Task: estimate the r²SCAN+D3(BJ) result for In2SeS (P3m1).
Answer: average electron effective mass 0.16 m_0